Calculated properties

[r2SCAN] beta-Si3N4 [P6_3/m], substitutional rhodium impurity at the silicon site, charge state +1: Rh displacement from the ideal lattice site = 0.23 Å